Computed values

SiH4(ads) → SiH3(ads) + H(ads) on Mo3Si(110) (Si termination, Si precoverage 17.7 nm⁻²) (lateral cell area: 1.35 nm²) was studied in r²SCAN+rVV10//rev-vdW-DF2 (remark: the same calculation in rev-vdW-DF2 missed its lab check on clean surfaces' barriers; the saddle has no imaginary mode on a rigid slab; the search may have missed a lower arrangement of the layer; it binds differently on the clean surface), where its difference in gas-referenced transition-state energy between the covered and clean surfaces (covered − clean) equals 1.76 eV. Within optB88-vdW//rev-vdW-DF2, Al(C2H5)3* → Al(C2H5)2* + C2H5* on F-precovered, Al-terminated RuAl(100) (11.2 F/nm²) (lateral cell area: 1.07 nm²) (remark: the same calculation in rev-vdW-DF2 missed its lab check on clean surfaces' barriers; the layer rearranges into a higher form than its reference, and a lower one may exist; it binds differently on the clean surface) is found to have a difference in gas-referenced transition-state energy between the covered and clean surfaces (covered − clean) of -0.64 eV.